Relaxed structures from a DFT study of these cases:
- a Ga vacancy with added H near the interface of Al2O3 on As-terminated In0.5Ga0.5As(001)
- a Ga vacancy near the interface of Al2O3 on As-terminated In0.5Ga0.5As(001)

They can include metastable forms and reference structures, such as a clean host or a free molecule. Learned potentials proposed many of the starting structures, and made any amorphous part.

A periodic cell (Al58As56Ga23H5In24O81, charge -1, net moment 1 μB), relaxed in r2SCAN:
247
Lattice="11.849 0 0 0 11.7451 0 -0.5169 -0.4714 31.2563" pbc="T T T"
As 0.943 0.751 0.222
As 7.941 2.076 0.225
As 4.139 4.708 0.191
As 8.126 7.746 0.251
As 10.667 4.849 0.395
H 5.249 5.733 0.373
As 0.689 6.519 0.489
As 3.484 9.366 0.63
As 9.615 9.706 0.629
In 11.817 2.77 1.568
In 5.803 8.724 1.563
Ga 2.664 11.48 1.605
Ga 8.536 0.012 1.741
In 5.735 2.95 1.69
Ga 2.641 5.722 1.9
Ga 9.02 5.948 1.856
In 11.705 8.622 1.889
As 4.123 1.312 3.013
As 10.1 1.393 3.103
As 7.406 4.427 3.111
As 4.205 7.192 3.182
As 7.272 10.181 3.205
As 1.438 4.127 3.296
As 1.412 10.144 3.304
As 10.154 7.29 3.512
Ga 8.712 2.838 4.581
In 5.68 11.674 4.646
Ga 2.873 2.741 4.683
In 5.742 5.728 4.706
Ga 2.828 8.647 4.677
In 11.609 11.635 4.676
In 11.743 5.654 4.788
Ga 8.673 8.758 4.773
As 1.444 1.314 6.124
As 7.349 1.37 6.08
As 4.156 10.15 6.135
As 4.196 4.214 6.173
As 10.049 4.23 6.16
As 1.476 7.199 6.172
As 7.318 7.236 6.172
As 10.059 10.191 6.204
Ga 8.692 -0.081 7.617
In 11.705 2.793 7.62
Ga 2.82 5.723 7.622
Ga 8.709 5.753 7.62
In 11.682 8.666 7.633
Ga 2.793 11.598 7.609
In 5.798 2.779 7.661
In 5.741 8.704 7.662
As 4.179 1.289 9.082
As 10.087 1.337 9.078
As 1.452 4.268 9.074
As 7.36 4.302 9.104
As 4.17 7.182 9.082
As 10.079 7.201 9.11
As 1.425 10.16 9.081
As 7.361 10.184 9.096
Ga 2.9 2.849 10.54
Ga 8.755 2.835 10.535
Ga 2.788 8.655 10.526
In -0.169 -0.123 10.573
In 5.783 -0.124 10.621
In -0.115 5.749 10.588
In 5.674 5.659 10.625
Ga 8.696 8.692 10.581
As 1.433 1.41 11.967
As 7.378 1.431 12.032
As 10.114 4.248 12.043
As 1.477 7.222 12.023
As 7.278 7.223 12.01
As 4.197 10.07 11.994
As 10.096 10.154 12.048
As 3.984 4.364 12.112
Ga 2.791 -0.149 13.309
Ga 8.648 5.721 13.401
Ga 8.747 -0.032 13.496
In 5.709 2.916 13.472
In -0.135 8.648 13.526
In -0.155 2.775 13.566
In 5.648 8.552 13.644
As 4.141 1.26 14.792
H 2.171 4.923 14.768
As 3.76 7.029 14.763
As 1.448 10.261 14.847
As 9.985 7.136 14.868
As 7.395 10.216 14.852
As 7.269 4.436 15.026
As 10.123 1.34 15.133
As 1.202 3.993 15.481
Ga 2.927 8.815 16.23
In 5.649 -0.222 16.325
Ga 8.767 8.764 16.31
Ga 8.652 2.935 16.412
In 5.385 5.792 16.442
In -0.104 -0.246 16.628
Ga 2.807 2.357 16.555
In 11.463 5.825 16.587
As 0.773 7.999 17.515
As 6.556 7.964 17.506
H 8.428 0.338 17.711
As 7.313 1.367 17.735
As 4.556 3.53 17.786
As 2.124 0.428 17.875
As 10.621 9.45 17.929
As 4.69 9.633 17.889
As 9.929 4.499 18.271
H 1.063 7.7 18.975
Al 2.98 3.973 19.434
O 9.585 -0.242 19.745
O 1.376 4.676 19.75
O 6.856 5.896 19.833
Al -0.197 3.754 19.856
Al 6.897 7.839 19.897
O -0.018 1.964 19.961
Al 8.609 5.705 19.976
Al 1.561 1.057 20.111
Al 7.453 1.745 20.155
O 6.929 9.603 20.197
O 4.485 0.386 20.323
O 8.754 7.48 20.405
Al 10.385 1.052 20.493
O 9.116 2.332 20.522
Al 8.304 10.671 20.512
Al 5.577 10.816 20.547
O 3.792 5.178 20.565
Al 4.495 2.012 20.712
O 2.711 2.525 20.679
O 6.111 2.815 20.697
O 7.09 0.171 20.906
Al 5.451 5.751 20.876
Al 2.101 5.856 21.036
O 5.429 7.516 21.083
O 1.119 -0.088 21.336
O 2.605 7.533 21.404
O 11.129 3.863 21.591
O 8.725 4.958 21.609
O 0.358 6.4 21.6
Al 9.826 8.252 21.651
O -0.325 8.904 21.848
O 9.11 9.878 21.879
Al 9.319 3.322 22.014
Al 4.122 8.328 21.995
O 4.705 10.045 21.984
O 10.477 0.743 22.278
O 6.224 5.138 22.409
Al 1.057 7.859 22.391
Al 0.632 10.407 22.386
O 4.413 2.677 22.477
Al 6.174 3.335 22.45
O 1.967 4.774 22.495
Al 0.167 4.992 22.623
O 7.787 2.557 22.654
Al 2.696 3.197 22.682
Al 7.912 5.907 22.913
O 9.278 7.168 22.986
O 1.911 9.4 23.041
Al 9.722 10.865 23.208
Al 11.404 1.849 23.324
O 1.228 2.434 23.289
Al 4.78 10.985 23.545
O 5.877 0.75 23.742
O 10.089 2.999 23.675
O 4.088 7.724 23.704
O 11.389 10.733 23.828
O 8.455 0.025 24.007
Al 7.457 1.483 24.013
O 3.518 0.523 24.094
O 1.222 7.293 24.088
O 7.081 7.068 24.221
O 6.103 3.155 24.308
O 11.427 5.173 24.31
O 6.118 10.006 24.345
Al 4.62 1.951 24.411
O 8.302 4.862 24.381
O 9.044 9.439 24.528
O 3.212 3.301 24.595
Al 8.802 7.719 24.62
Al 2.571 8.566 24.555
Al 5.382 7.189 24.766
O 3.754 9.975 24.831
Al 9.944 4.296 24.893
Al 7.697 10.444 24.942
O -0.035 1.407 25.004
Al 6.667 4.631 25.094
Al 1.525 2.403 25.183
O 5.106 5.484 25.254
Al 0.814 6.064 25.314
Al -0.139 -0.277 25.397
Al 3.009 -0.289 25.65
O 7.887 1.666 25.805
Al 3.595 4.613 25.787
O 2.479 5.905 25.93
O 1.348 10.745 25.931
O 9.562 6.965 25.956
Al 5.301 9.852 25.967
O 4.927 1.973 26.246
O 0.976 3.703 26.214
O 2.447 1.31 26.264
O 5.315 8.094 26.299
O 2.233 8.441 26.315
O 9.851 3.457 26.443
O 10.311 0.042 26.479
Al 9.516 1.667 26.594
O 7.091 10.255 26.579
O 6.811 4.095 26.742
Al 6.541 2.332 26.753
O 0.297 6.702 26.895
O 4.403 11.116 26.861
Al 10.589 7.541 27.232
O 11.142 9.243 27.257
Al 1.136 9.556 27.336
O 3.501 3.855 27.435
Al 3.492 2.035 27.518
Al 2.143 6.98 27.465
Al 1.101 3.661 27.956
Al 5.203 7.619 28.033
Al 10.616 10.816 27.983
O 3.832 6.527 28.239
Al 7.677 10.018 28.243
Al 9.687 3.707 28.296
Al 6.752 4.848 28.336
O 9.371 1.932 28.366
O 6.887 2.021 28.418
O 6.586 6.583 28.412
O 8.396 8.466 28.361
O 0.455 11.126 28.37
O 1.841 2.131 28.597
Al 4.741 11.218 28.627
O 11.35 4.103 28.666
O 1.68 5.292 28.688
O 1.769 8.442 28.655
O 9.037 11.113 28.706
O 8.459 4.911 28.753
O 10.34 6.756 28.827
O 4.698 9.159 28.765
O 4.443 1.339 28.887
Al 3.614 4.889 28.962
O 6.535 11.172 28.997
Al 8.438 6.862 29.089
Al 7.989 0.806 29.198
O 5.417 4.098 29.198
O 2.966 11.035 29.165
Al 1.545 0.46 29.337
Al -0.09 5.727 29.347
Al 3.057 9.274 29.576
Al 5.658 2.355 29.694
H 9.531 9.428 30.457

A periodic cell (Al58As56Ga23H5In24O81, charge +2), relaxed in r2SCAN:
247
Lattice="11.849 0 0 0 11.7451 0 -0.5169 -0.4714 31.2563" pbc="T T T"
As 0.934 0.747 0.244
As 7.965 2.081 0.245
As 4.179 4.769 0.239
As 8.151 7.779 0.268
As 10.731 4.934 0.427
H 5.298 5.791 0.375
As 0.756 6.596 0.519
As 9.644 9.739 0.631
As 3.503 9.391 0.654
In 0.012 2.815 1.542
In 5.846 8.777 1.533
Ga 2.696 11.521 1.597
Ga 8.569 0.049 1.741
In 5.773 3.001 1.686
Ga 2.696 5.799 1.929
Ga 9.062 6.007 1.872
In 11.746 8.692 1.887
As 4.159 1.363 3.002
As 10.14 1.446 3.095
As 7.454 4.472 3.108
As 4.267 7.273 3.203
As 7.306 10.217 3.202
As 1.486 4.171 3.278
As 1.458 10.201 3.314
As 10.204 7.353 3.516
In 5.721 -0.017 4.609
Ga 8.757 2.891 4.558
In 11.652 -0.046 4.653
Ga 2.918 2.794 4.651
In -0.044 5.708 4.742
In 5.812 5.794 4.689
Ga 2.885 8.724 4.675
Ga 8.719 8.82 4.748
As 1.489 1.379 6.11
As 7.391 1.413 6.057
As 4.244 4.276 6.139
As 10.118 4.291 6.128
As 1.533 7.252 6.144
As 4.199 10.249 6.148
As 7.399 7.288 6.172
As 10.101 10.252 6.183
Ga 2.83 -0.041 7.605
Ga 8.735 -0.023 7.575
In -0.109 2.84 7.578
In 5.83 2.828 7.594
Ga 2.89 5.787 7.56
Ga 8.823 5.819 7.581
In -0.112 8.727 7.556
In 5.808 8.78 7.595
As 7.47 4.306 9.002
As 1.487 4.352 9.025
As 4.23 7.258 9.023
As 1.445 10.236 9.033
As 4.199 1.433 9.117
As 10.131 1.382 9.055
As 10.199 7.266 9.109
As 7.412 10.246 9.071
In 5.895 5.796 10.404
Ga 2.851 8.771 10.394
In -0.134 -0.065 10.538
In 5.823 -0.043 10.543
Ga 2.809 2.949 10.533
Ga 8.8 2.862 10.485
Ga 8.813 8.787 10.5
In -0.054 5.755 10.582
As 7.435 7.261 11.905
As 4.175 10.179 11.893
As 1.431 1.487 11.987
As 7.388 1.482 11.993
As 10.147 4.269 12.016
As 4.285 4.463 11.99
As 1.654 7.28 11.979
As 10.17 10.187 12.044
Ga 2.777 -0.109 13.267
Ga 8.709 5.742 13.345
In 5.508 8.395 13.265
Ga 8.664 -0.086 13.411
As 3.431 6.312 13.443
In 5.786 2.908 13.53
In -0.093 8.607 13.474
In -0.216 2.781 13.578
As 7.239 10.1 14.685
As 4.172 1.223 14.751
H 2.119 4.808 14.801
As 10.039 7.113 14.834
As 1.373 10.312 14.782
As 9.951 1.384 15.041
As 7.328 4.472 15.021
As 1.111 3.932 15.553
Ga 8.707 8.759 16.118
In 5.728 -0.228 16.294
In 11.448 -0.246 16.432
Ga 2.762 2.263 16.426
Ga 8.64 2.959 16.485
In 5.612 5.57 16.734
In 11.468 5.875 16.651
Ga 2.477 9.841 16.921
As 6.435 7.967 17.426
As 0.592 8.184 17.65
H 8.451 0.377 17.745
As 4.475 3.436 17.706
As 1.827 0.388 17.774
As 7.304 1.372 17.784
As 10.351 9.526 17.852
As 4.7 9.7 17.955
As 9.937 4.504 18.29
H 0.726 7.92 19.138
Al 2.979 3.935 19.433
O 1.378 4.653 19.741
O 9.581 -0.224 19.765
O 6.825 5.865 19.763
O -0.01 1.947 19.932
Al -0.188 3.736 19.887
Al 6.877 7.818 19.876
Al 8.581 5.681 19.994
Al 1.545 1.005 20.096
O 6.935 9.585 20.13
O 4.464 0.301 20.314
Al 7.426 1.729 20.253
O 2.734 2.406 20.422
O 8.72 7.457 20.388
Al 10.383 1.063 20.52
O 9.102 2.34 20.524
O 3.791 5.146 20.524
Al 8.314 10.649 20.504
Al 5.594 10.777 20.598
O 6.012 2.746 20.716
Al 4.421 1.9 20.81
O 7.086 0.127 20.939
Al 5.439 5.73 20.862
Al 2.102 5.828 21.034
O 5.426 7.498 21.054
O 1.114 -0.145 21.299
O 2.612 7.502 21.396
O 11.123 3.845 21.606
O 8.692 4.944 21.615
O 0.359 6.372 21.587
Al 9.807 8.218 21.661
O -0.338 8.87 21.834
O 9.099 9.847 21.87
Al 9.296 3.312 22.037
Al 4.121 8.295 22.014
O 4.726 10.004 22.014
O 10.49 0.762 22.29
O 6.192 5.113 22.381
Al 1.057 7.836 22.387
Al 0.618 10.378 22.386
O 4.298 2.669 22.486
Al 6.107 3.312 22.465
O 1.963 4.768 22.505
O 7.738 2.531 22.62
Al 0.152 4.989 22.643
Al 7.875 5.888 22.936
Al 2.692 3.275 22.964
O 9.261 7.137 22.985
O 1.908 9.375 23.031
Al 9.696 10.805 23.233
Al 11.375 1.855 23.374
O 1.211 2.443 23.382
Al 4.767 10.956 23.581
O 5.852 0.748 23.712
O 10.051 3.004 23.695
O 4.083 7.69 23.713
O 11.374 10.705 23.818
O 8.439 0.003 23.999
Al 7.442 1.459 24.005
O 3.51 0.496 24.141
O 1.212 7.273 24.082
O 7.063 7.067 24.205
O 6.057 3.14 24.302
O 11.419 5.156 24.328
O 8.26 4.839 24.392
O 6.112 10.014 24.382
Al 4.616 1.903 24.487
O 9.032 9.422 24.521
Al 8.789 7.698 24.624
Al 2.558 8.545 24.569
O 3.224 3.296 24.701
Al 5.376 7.17 24.79
O 3.743 9.941 24.849
Al 9.917 4.307 24.924
O -0.09 1.367 25.045
Al 7.696 10.435 24.978
Al 6.645 4.585 25.136
Al 1.456 2.343 25.293
O 5.104 5.469 25.292
Al 0.788 6.079 25.333
Al -0.176 -0.334 25.411
Al 2.995 -0.332 25.69
O 7.87 1.645 25.797
Al 3.601 4.619 25.879
O 9.558 6.926 25.948
O 1.325 10.71 25.934
O 2.442 5.871 25.953
Al 5.302 9.827 26.003
O 2.438 1.268 26.315
O 4.93 1.932 26.29
O 0.933 3.651 26.29
O 5.315 8.068 26.32
O 2.212 8.407 26.326
O 10.266 -0.013 26.481
O 9.825 3.439 26.454
Al 9.508 1.638 26.595
O 7.095 10.23 26.609
Al 6.544 2.285 26.795
O 6.795 4.05 26.777
O 0.271 6.69 26.912
O 4.395 11.083 26.887
Al 10.555 7.518 27.257
O 11.123 9.218 27.263
Al 1.115 9.523 27.351
O 3.501 3.827 27.49
Al 2.112 6.952 27.497
Al 3.478 2.006 27.575
Al 1.074 3.632 28.025
Al 10.599 10.785 27.998
Al 5.189 7.587 28.055
O 3.815 6.492 28.246
Al 9.67 3.674 28.304
O 8.409 8.423 28.347
Al 7.677 9.977 28.273
O 9.367 1.894 28.366
O 6.891 1.974 28.45
Al 6.74 4.815 28.373
O 6.573 6.552 28.446
O 0.438 11.102 28.379
O 1.839 2.105 28.643
O 11.322 4.067 28.718
O 1.657 5.263 28.731
O 1.752 8.417 28.672
O 9.033 11.074 28.742
Al 4.736 11.182 28.659
O 8.447 4.875 28.785
O 4.684 9.126 28.785
O 4.443 1.302 28.927
O 10.323 6.723 28.85
Al 3.597 4.871 29.01
O 6.532 11.13 29.031
Al 8.431 6.832 29.11
Al 7.994 0.765 29.224
O 5.414 4.056 29.236
O 2.95 11.007 29.175
Al 1.53 0.427 29.355
Al -0.127 5.692 29.407
Al 3.04 9.249 29.588
Al 5.664 2.318 29.72
H 9.561 9.448 30.459

A periodic cell (Al58As56Ga23H5In24O81, charge +3, net moment 1 μB), relaxed in r2SCAN:
247
Lattice="11.849 0 0 0 11.7451 0 -0.5169 -0.4714 31.2563" pbc="T T T"
As 7.959 2.08 0.226
As 4.171 4.758 0.221
As 0.935 0.759 0.255
H 5.269 5.804 0.346
As 8.186 7.761 0.27
As 10.734 4.953 0.412
As 0.752 6.615 0.467
As 9.642 9.75 0.613
As 4.024 9.978 0.639
In 0.009 2.847 1.536
Ga 2.674 -0.012 1.733
Ga 8.582 0.07 1.726
In 5.801 3.043 1.663
In 6.026 8.696 1.672
Ga 2.66 5.777 1.877
Ga 9.096 6.019 1.89
In 11.737 8.701 1.86
As 4.21 1.461 3.069
As 10.145 1.477 3.078
As 7.472 4.503 3.094
As 4.203 7.315 3.127
As 1.48 4.195 3.282
As 1.483 10.202 3.269
As 7.378 10.267 3.26
As 10.231 7.383 3.523
In 5.744 0.01 4.641
In 11.68 -0.009 4.623
Ga 8.772 2.922 4.563
In 5.83 5.862 4.639
Ga 2.934 2.872 4.688
Ga 2.897 8.772 4.686
In -0.028 5.74 4.757
Ga 8.777 8.86 4.787
As 1.507 1.413 6.096
As 7.413 1.453 6.062
As 10.131 4.318 6.127
As 4.271 4.364 6.126
As 1.553 7.29 6.141
As 7.41 7.329 6.156
As 4.214 10.277 6.153
As 10.156 10.3 6.191
Ga 2.842 -0.001 7.608
Ga 8.764 0.015 7.58
In -0.096 2.864 7.581
In 5.847 2.884 7.585
Ga 2.91 5.839 7.575
Ga 8.829 5.847 7.576
In -0.08 8.764 7.575
In 5.828 8.809 7.607
As 7.487 4.341 9.003
As 1.502 4.386 9.013
As 4.251 7.295 9.034
As 1.468 10.277 9.04
As 10.149 1.414 9.062
As 4.216 1.479 9.098
As 10.211 7.294 9.095
As 7.434 10.281 9.063
In 5.911 5.822 10.413
Ga 2.869 8.809 10.402
In 5.838 -0.004 10.531
Ga 8.813 2.892 10.492
Ga 2.822 2.985 10.53
Ga 8.829 8.815 10.498
In -0.121 -0.035 10.551
In -0.044 5.782 10.58
As 7.453 7.288 11.902
As 4.196 10.216 11.886
As 1.447 1.52 11.983
As 7.398 1.51 11.992
As 10.159 4.298 12.016
As 4.298 4.488 11.989
As 1.662 7.314 11.97
As 10.182 10.209 12.043
Ga 2.79 -0.081 13.264
In 5.526 8.428 13.258
Ga 8.671 -0.067 13.412
Ga 8.717 5.766 13.351
As 3.441 6.344 13.432
In 5.794 2.929 13.537
In -0.086 8.626 13.481
In -0.205 2.806 13.579
As 7.249 10.116 14.686
As 4.18 1.242 14.752
H 2.13 4.823 14.803
As 10.05 7.128 14.838
As 1.388 10.332 14.774
As 9.963 1.4 15.034
As 7.333 4.492 15.023
As 1.121 3.95 15.554
Ga 8.715 8.773 16.122
In 5.732 -0.216 16.293
In 11.458 -0.234 16.426
Ga 2.765 2.274 16.428
Ga 8.647 2.971 16.48
In 11.474 5.884 16.659
In 5.616 5.569 16.754
Ga 2.486 9.852 16.916
As 6.438 7.971 17.422
As 0.606 8.194 17.642
H 8.461 0.38 17.729
As 4.475 3.43 17.72
As 1.833 0.396 17.774
As 7.315 1.375 17.771
As 10.366 9.538 17.851
As 4.708 9.708 17.95
As 9.936 4.498 18.281
H 0.747 7.939 19.131
Al 2.966 3.92 19.442
O 1.364 4.635 19.743
O 9.556 -0.246 19.76
O 6.811 5.849 19.759
O -0.021 1.921 19.933
Al -0.198 3.711 19.881
Al 6.863 7.8 19.876
Al 8.569 5.665 19.984
Al 1.54 0.985 20.104
O 6.916 9.563 20.138
Al 7.413 1.711 20.24
O 4.434 0.281 20.312
O 8.709 7.439 20.384
Al 10.367 1.037 20.509
O 9.092 2.318 20.514
O 2.718 2.398 20.451
O 3.776 5.128 20.535
Al 8.29 10.63 20.507
Al 5.566 10.755 20.583
O 5.999 2.73 20.709
Al 4.413 1.88 20.806
O 7.059 0.111 20.925
Al 5.426 5.71 20.861
Al 2.085 5.81 21.041
O 5.411 7.477 21.056
O 1.112 -0.17 21.303
O 2.593 7.481 21.411
O 11.108 3.822 21.599
O 8.68 4.923 21.604
O 0.343 6.354 21.596
Al 9.797 8.2 21.658
O -0.349 8.849 21.847
O 9.087 9.828 21.867
Al 9.283 3.291 22.023
Al 4.107 8.27 22.018
O 4.703 9.982 22.008
O 10.474 0.729 22.281
O 6.183 5.092 22.38
Al 1.04 7.809 22.41
Al 0.614 10.353 22.389
O 4.297 2.635 22.492
Al 6.1 3.292 22.457
O 1.942 4.737 22.505
O 7.726 2.507 22.608
Al 0.132 4.964 22.637
Al 2.676 3.236 22.932
Al 7.867 5.869 22.925
O 9.252 7.115 22.979
O 1.888 9.346 23.057
Al 9.694 10.796 23.218
Al 11.359 1.823 23.366
O 1.199 2.4 23.372
Al 4.753 10.928 23.573
O 5.842 0.716 23.713
O 10.035 2.972 23.681
O 4.069 7.668 23.721
O 11.37 10.697 23.819
O 8.428 -0.022 23.99
Al 7.433 1.433 23.99
O 3.497 0.466 24.135
O 1.2 7.237 24.109
O 7.056 7.042 24.205
O 6.05 3.114 24.299
O 11.403 5.125 24.324
O 8.252 4.816 24.38
O 6.096 9.979 24.373
Al 4.603 1.878 24.465
O 9.025 9.399 24.521
Al 8.78 7.677 24.616
Al 2.544 8.511 24.587
O 3.205 3.272 24.683
Al 5.37 7.15 24.785
Al 9.902 4.275 24.905
O 3.727 9.915 24.859
Al 7.682 10.409 24.962
O -0.117 1.362 25.054
Al 6.637 4.567 25.12
Al 1.446 2.333 25.274
O 5.097 5.448 25.286
Al 0.787 6.011 25.344
Al -0.183 -0.346 25.409
Al 2.978 -0.354 25.684
O 7.868 1.623 25.782
Al 3.596 4.592 25.857
O 9.545 6.906 25.945
O 2.453 5.859 25.96
Al 5.288 9.808 25.994
O 1.309 10.694 25.956
O 2.418 1.252 26.301
O 4.915 1.906 26.276
O 0.934 3.661 26.265
O 5.309 8.048 26.321
O 9.82 3.416 26.44
O 2.201 8.391 26.361
O 10.258 -0.043 26.48
Al 9.508 1.613 26.573
O 7.076 10.225 26.599
Al 6.535 2.263 26.764
O 6.787 4.028 26.762
O 0.269 6.643 26.929
O 4.377 11.059 26.89
Al 10.558 7.489 27.235
O 11.118 9.185 27.275
Al 1.101 9.505 27.37
Al 3.471 1.984 27.55
O 3.493 3.803 27.474
Al 2.113 6.919 27.499
Al 1.067 3.614 28.005
Al 5.19 7.558 28.047
Al 10.578 10.756 27.991
O 9.357 1.875 28.35
Al 9.662 3.654 28.278
O 3.812 6.473 28.261
Al 7.65 9.971 28.263
O 6.874 1.953 28.426
Al 6.733 4.779 28.36
O 6.567 6.517 28.443
O 8.359 8.414 28.36
O 0.411 11.073 28.405
O 1.82 2.085 28.626
O 11.313 4.053 28.697
O 1.657 5.238 28.721
O 1.737 8.381 28.718
O 9.014 11.057 28.738
Al 4.723 11.175 28.651
O 8.439 4.847 28.777
O 10.297 6.71 28.83
O 4.671 9.087 28.794
O 4.418 1.282 28.921
Al 3.596 4.84 28.99
O 6.51 11.119 29.03
Al 8.41 6.807 29.073
Al 7.989 0.758 29.199
O 5.402 4.029 29.227
O 2.925 10.979 29.163
Al 1.513 0.416 29.343
Al -0.134 5.688 29.352
Al 3.037 9.225 29.564
Al 5.654 2.291 29.696
H 9.542 9.442 30.435

A periodic cell (Al58As56Ga23H5In24O81, charge -2), relaxed in r2SCAN:
247
Lattice="11.849 0 0 0 11.7451 0 -0.5169 -0.4714 31.2563" pbc="T T T"
As 0.951 0.755 0.222
As 7.941 2.081 0.219
As 4.143 4.706 0.188
As 8.13 7.747 0.249
As 10.674 4.848 0.394
H 5.255 5.728 0.369
As 0.694 6.523 0.496
As 3.486 9.367 0.627
As 9.619 9.707 0.631
In -0.025 2.77 1.579
In 5.8 8.724 1.577
Ga 2.666 11.479 1.614
Ga 8.542 0.014 1.749
In 5.738 2.947 1.703
Ga 2.647 5.721 1.904
Ga 9.023 5.946 1.857
In 11.703 8.623 1.906
As 4.126 1.308 3.023
As 10.104 1.393 3.111
As 7.411 4.429 3.116
As 4.205 7.189 3.191
As 7.276 10.183 3.209
As 1.445 4.131 3.303
As 1.415 10.146 3.315
As 10.151 7.284 3.521
Ga 8.719 2.84 4.598
Ga 2.877 2.742 4.698
In 5.742 5.725 4.722
Ga 2.828 8.644 4.697
In 11.612 11.637 4.698
In 5.683 11.671 4.666
In 11.749 5.656 4.807
Ga 8.672 8.756 4.79
As 1.446 1.323 6.136
As 7.353 1.373 6.091
As 4.2 4.209 6.189
As 10.057 4.229 6.175
As 1.48 7.197 6.193
As 7.311 7.237 6.184
As 4.156 10.147 6.15
As 10.061 10.187 6.216
Ga 8.698 -0.079 7.636
Ga 8.71 5.756 7.635
Ga 2.792 11.603 7.627
In 5.807 2.779 7.691
In 11.721 2.805 7.658
Ga 2.822 5.711 7.655
In 5.725 8.688 7.695
In 11.687 8.67 7.663
As 4.177 1.292 9.101
As 10.093 1.341 9.094
As 1.453 4.278 9.122
As 7.374 4.304 9.126
As 4.15 7.178 9.119
As 10.081 7.191 9.116
As 1.431 10.173 9.094
As 7.356 10.183 9.102
In -0.158 -0.11 10.6
In 5.78 -0.132 10.638
Ga 2.912 2.845 10.594
Ga 8.776 2.84 10.57
In 5.658 5.632 10.648
In -0.114 5.794 10.647
Ga 2.688 8.606 10.572
Ga 8.711 8.699 10.58
As 1.432 1.416 12.013
As 7.401 1.407 12.046
As 7.304 7.199 11.999
As 4.17 10.052 11.988
As 10.148 4.226 12.089
As 1.553 7.113 12.111
As 10.099 10.159 12.059
As 4.013 4.339 12.173
Ga 2.808 -0.147 13.337
Ga 8.684 5.719 13.421
In -0.115 8.591 13.421
Ga 8.797 -0.019 13.497
In 5.717 2.861 13.462
In 5.763 8.649 13.576
In -0.024 2.881 13.698
H 3.107 6.636 14.037
As 4.133 1.259 14.836
As 1.411 10.242 14.822
As 10.034 7.116 14.88
As 7.442 10.247 14.887
As 7.301 4.378 15.026
As 10.178 1.359 15.127
As 4.061 7.198 15.074
As 1.565 4.272 15.249
In 5.644 -0.225 16.339
Ga 8.806 8.733 16.302
Ga 8.706 2.914 16.423
Ga 2.802 8.909 16.357
Ga 2.653 2.426 16.484
In -0.272 5.673 16.472
In 5.527 5.609 16.618
In -0.106 11.489 16.622
As 0.722 7.934 17.527
As 6.559 7.94 17.504
H 8.457 0.306 17.713
As 7.347 1.338 17.732
As 4.529 3.372 17.84
As 2.123 0.445 17.864
As 10.621 9.437 17.939
As 4.673 9.638 17.918
As 9.945 4.519 18.255
H 1.06 7.685 18.986
Al 2.96 3.971 19.433
O 1.368 4.685 19.749
O 9.595 -0.249 19.756
Al -0.206 3.756 19.843
O 6.86 5.889 19.834
Al 6.903 7.838 19.891
O -0.016 1.966 19.962
Al 8.617 5.699 19.966
Al 1.561 1.054 20.104
Al 7.471 1.736 20.144
O 6.93 9.604 20.189
O 4.497 0.407 20.33
O 8.751 7.477 20.41
Al 10.395 1.048 20.494
O 9.127 2.324 20.529
O 3.791 5.187 20.547
Al 8.306 10.667 20.511
Al 5.576 10.825 20.533
Al 4.513 2.056 20.627
O 2.693 2.53 20.696
O 6.151 2.826 20.686
O 7.098 0.168 20.908
Al 5.454 5.749 20.873
Al 2.102 5.863 21.029
O 5.435 7.514 21.083
O 1.116 -0.085 21.338
O 2.609 7.539 21.404
O 11.135 3.861 21.589
O 8.733 4.958 21.606
O 0.362 6.402 21.603
Al 9.828 8.252 21.648
O -0.323 8.905 21.85
O 9.109 9.876 21.883
Al 9.326 3.323 22.011
Al 4.129 8.331 21.987
O 4.707 10.049 21.976
O 10.483 0.738 22.283
O 4.428 2.692 22.446
Al 6.183 3.331 22.438
O 6.23 5.139 22.408
Al 1.061 7.861 22.391
Al 0.632 10.408 22.385
O 1.977 4.775 22.485
Al 2.702 3.184 22.632
Al 0.179 4.987 22.617
O 7.798 2.562 22.663
Al 7.918 5.908 22.905
O 9.284 7.168 22.986
O 1.912 9.405 23.041
Al 9.728 10.874 23.201
Al 11.414 1.854 23.315
O 1.235 2.442 23.279
Al 4.784 10.994 23.533
O 5.881 0.753 23.743
O 10.099 3 23.674
O 4.093 7.73 23.7
O 11.39 10.728 23.83
O 8.458 0.024 24.008
Al 7.461 1.485 24.012
O 3.52 0.53 24.085
O 1.23 7.297 24.087
O 7.085 7.067 24.221
O 6.106 3.158 24.302
O 11.435 5.175 24.305
O 6.119 10.008 24.337
Al 4.622 1.961 24.397
O 8.31 4.866 24.377
O 9.046 9.436 24.534
O 3.221 3.301 24.584
Al 8.806 7.716 24.619
Al 2.577 8.571 24.551
Al 5.386 7.191 24.761
O 3.757 9.983 24.825
Al 9.951 4.299 24.887
Al 7.699 10.44 24.935
O -0.018 1.408 24.993
Al 6.672 4.636 25.083
Al 1.54 2.411 25.167
O 5.11 5.488 25.25
Al 0.823 6.063 25.308
Al -0.131 -0.272 25.392
Al 3.015 -0.281 25.642
O 7.891 1.67 25.803
Al 3.599 4.613 25.777
O 2.487 5.909 25.926
O 1.354 10.749 25.929
O 9.568 6.963 25.957
Al 5.303 9.857 25.958
O 4.93 1.98 26.239
O 0.985 3.709 26.204
O 2.452 1.315 26.258
O 5.317 8.098 26.293
O 2.242 8.446 26.313
O 9.858 3.461 26.439
O 10.321 0.051 26.476
Al 9.519 1.672 26.592
O 7.092 10.257 26.573
Al 6.543 2.338 26.746
O 6.816 4.102 26.734
O 0.304 6.708 26.884
O 4.407 11.121 26.855
Al 10.598 7.543 27.23
O 11.148 9.247 27.255
Al 1.143 9.561 27.333
O 3.502 3.861 27.43
Al 3.497 2.04 27.512
Al 2.146 6.983 27.462
Al 1.108 3.668 27.947
Al 5.205 7.624 28.027
Al 10.621 10.821 27.978
O 3.836 6.531 28.237
Al 7.681 10.022 28.236
Al 9.692 3.712 28.293
Al 6.758 4.854 28.328
O 9.374 1.937 28.363
O 6.89 2.025 28.41
O 6.591 6.59 28.404
O 8.402 8.47 28.357
O 0.46 11.131 28.367
O 1.844 2.136 28.59
Al 4.744 11.223 28.621
O 11.357 4.106 28.66
O 8.465 4.918 28.746
O 1.682 5.299 28.683
O 1.773 8.447 28.652
O 9.04 11.119 28.697
O 10.349 6.759 28.825
O 4.701 9.163 28.76
O 4.447 1.344 28.881
Al 3.619 4.893 28.96
O 6.538 11.175 28.99
Al 8.444 6.868 29.09
Al 7.991 0.811 29.195
O 5.423 4.104 29.19
O 2.97 11.04 29.159
Al 1.549 0.466 29.337
Al -0.088 5.724 29.359
Al 3.061 9.278 29.576
Al 5.663 2.361 29.692
H 9.545 9.43 30.461
